DFT results

Calculations on BeHfSi in P6₃/mmc with PBEsol yield a resistivity at 300 K of a square wire 8 nm wide of 55.9 μΩ cm.